NiAs-type TiSe (P63/mmc) (+1% biaxial strain in the (11-20) plane) was studied in PET-MAD-S 1.6 (machine-learned potential), where its lowest Γ-point phonon frequency excluding acoustic modes (imaginary reported as negative) equals 167.4 cm^-1. rutile TiO2 (P42/mnm, tetragonal) (under +3.6% shear between [110] and [001]) was studied in r2SCAN (remark: doubtful: two programs disagree under PBEsol), where its lowest Γ-point phonon frequency excluding acoustic modes (imaginary reported as negative) equals -58.69 cm^-1. CuAlSnS4 (I-4) (on the lattice of CuAlSnSe4) was studied in HSE06, where its lowest Γ-point phonon frequency excluding acoustic modes (imaginary reported as negative) equals 67.93 cm^-1. Within optB88-vdW, Rb2NbSeCl5 (I4mm, tetragonal) is found to have a lowest Γ-point phonon frequency excluding acoustic modes (imaginary reported as negative) of 32.82 cm^-1. Al7As4Sb3 (R3m, rhombohedral) was studied in PBEsol, where its lowest Γ-point phonon frequency excluding acoustic modes (imaginary reported as negative) equals 32.35 cm^-1, its average lattice thermal conductivity at 300 K equals 24.23 W/(m·K), its phonon thermal conductivity κph in the plane normal to c at 300 K equals 28.31 W/(m·K), its lattice thermal conductivity in the c direction at 300 K equals 16.08 W/(m·K) and its average κL at 300 K (isotopically pure) equals 24.46 W/(m·K). Within rVV10, HfV4Se10 (P-3m1) is found to have a lowest Γ-point phonon frequency excluding acoustic modes (imaginary reported as negative) of 15.99 cm^-1. Within r2SCAN, Cr2O3 (R-3c) (remark: not the ground state) is found to have a lowest Γ-point phonon frequency excluding acoustic modes (imaginary reported as negative) of 247.6 cm^-1. Within PBEsol, InVO4-III ((100)-plane biaxial strain: +0.75%) is found to have a lowest Γ-point phonon frequency excluding acoustic modes (imaginary reported as negative) of 102.6 cm^-1, an average high-frequency dielectric constant of 4.148 and a zero-frequency electronic refractive index (directional average) of 2.037. Within PBEsol, HfTa2CN2 (Immm, orthorhombic) (remark: doubtful: two programs disagree under PBEsol) is found to have a lowest Γ-point phonon frequency excluding acoustic modes (imaginary reported as negative) of 89.33 cm^-1. NiCuTe (F-43m, cubic) ((001)-plane biaxial strain: -3%) was studied in PET-OMat-S (machine-learned potential), where its lowest Γ-point phonon frequency excluding acoustic modes (imaginary reported as negative) equals 109.3 cm^-1. Within r2SCAN, HfPdCuIn (F-43m, cubic) ((110)-plane biaxial strain: +1.5%) is found to have a lowest Γ-point phonon frequency excluding acoustic modes (imaginary reported as negative) of 96.84 cm^-1. Within PET-MAD-S 1.6 (machine-learned potential), ZrTiCo2Cu2In2 (P-4m2, tetragonal) is found to have a lowest Γ-point phonon frequency excluding acoustic modes (imaginary reported as negative) of 54.81 cm^-1. Ca2ZrMnO6 (Fm-3m, cubic) (fixed Sr2ZrMnO6 cell) was studied in PBEsol, where its lowest Γ-point phonon frequency excluding acoustic modes (imaginary reported as negative) equals -192.1 cm^-1. Within PBEsol, Ti3NiPd2Ge3 (Amm2) (+4.5% uniaxial strain along [100], other dimensions held) is found to have a lowest Γ-point phonon frequency excluding acoustic modes (imaginary reported as negative) of 79.39 cm^-1. Hf4AgN2S (P-6m2, hexagonal) was studied in PET-OMat-S (machine-learned potential), where its lowest Γ-point phonon frequency excluding acoustic modes (imaginary reported as negative) equals 55.25 cm^-1. LaOH (R-3m, rhombohedral) was studied in PBEsol, where its lowest Γ-point phonon frequency excluding acoustic modes (imaginary reported as negative) equals 98.68 cm^-1, its average high-frequency dielectric constant equals 4.853, its zero-frequency electronic refractive index (directional average) equals 2.203 and its ne − no equals -0.028. Within HSE06, TiZn5Sb (P4/mmm) is found to have a lowest Γ-point phonon frequency excluding acoustic modes (imaginary reported as negative) of 68.82 cm^-1. Within SG4, Ti3SiC (Pm-3m, cubic) is found to have a lowest Γ-point phonon frequency excluding acoustic modes (imaginary reported as negative) of 155.7 cm^-1. Within r2SCAN, PdAg5 (Cmmm) (+2.4% biaxial strain in the (100) plane, other dimensions held) is found to have a lowest Γ-point phonon frequency excluding acoustic modes (imaginary reported as negative) of 81.79 cm^-1. BiSb (R3m, rhombohedral) was studied in SevenNet-0 (machine-learned potential), where its lowest Γ-point phonon frequency excluding acoustic modes (imaginary reported as negative) equals 69.06 cm^-1. Mg2ZnN2 (I4/mmm) was studied in r2SCAN, where its lowest Γ-point phonon frequency excluding acoustic modes (imaginary reported as negative) equals 164.8 cm^-1. SrAgSeCl (P4/nmm, tetragonal) (fixed SrAgTeCl cell) was studied in PBEsol, where its lowest Γ-point phonon frequency excluding acoustic modes (imaginary reported as negative) equals 14.21 cm^-1. Within SevenNet-l3i5 (machine-learned potential), SrYZn2Ga2 (P-3m1, trigonal) is found to have a lowest Γ-point phonon frequency excluding acoustic modes (imaginary reported as negative) of 71.17 cm^-1. La2CuPS5 (Ima2, orthorhombic) was studied in r2SCAN, where its lowest Γ-point phonon frequency excluding acoustic modes (imaginary reported as negative) equals -41.39 cm^-1. Within r2SCAN, BeNa2I3Br (Cm, monoclinic) is found to have a lowest Γ-point phonon frequency excluding acoustic modes (imaginary reported as negative) of 31.72 cm^-1, an average high-frequency dielectric constant of 3.004 and a zero-frequency electronic refractive index (directional average) of 1.733. YP5 (P21/m, monoclinic) (+0.8% [010] uniaxial strain) was studied in PBEsol, where its lowest Γ-point phonon frequency excluding acoustic modes (imaginary reported as negative) equals 104.5 cm^-1. Sc3Ru2Ni (Cmmm, orthorhombic) was studied in PET-OMat-S (machine-learned potential), where its lowest Γ-point phonon frequency excluding acoustic modes (imaginary reported as negative) equals 115.7 cm^-1. TaPt2S3Se3 (P3m1, trigonal) was studied in rVV10, where its lowest Γ-point phonon frequency excluding acoustic modes (imaginary reported as negative) equals 22.53 cm^-1. Ca3W2N6 (I4/mmm) (-3.6% biaxial strain in the (001) plane, other dimensions held) was studied in PBEsol, where its lowest Γ-point phonon frequency excluding acoustic modes (imaginary reported as negative) equals 74.72 cm^-1. hcp Ag (P63/mmc, hexagonal) was studied in GFN1-xTB (tight binding), where its lowest Γ-point phonon frequency excluding acoustic modes (imaginary reported as negative) equals 63.97 cm^-1. Within PBEsol, SnGeSi2O8 (Cmm2) is found to have a lowest Γ-point phonon frequency excluding acoustic modes (imaginary reported as negative) of 162.4 cm^-1, an average high-frequency dielectric constant of 4.039, an average lattice thermal conductivity at 300 K of 18.65 W/(m·K), an average κL at 300 K (isotopically pure) of 19.24 W/(m·K) and a zero-frequency electronic refractive index (directional average) of 2.010. Within PET-OMAD-S (machine-learned potential), RbLaS2 (R-3m, rhombohedral) is found to have a lowest Γ-point phonon frequency excluding acoustic modes (imaginary reported as negative) of 68.92 cm^-1, an average lattice thermal conductivity at 300 K of 2.021 W/(m·K), a phonon thermal conductivity κph in the plane normal to c at 300 K of 2.170 W/(m·K), a lattice thermal conductivity in the c direction at 300 K of 1.722 W/(m·K) and an average κL at 300 K (isotopically pure) of 2.026 W/(m·K).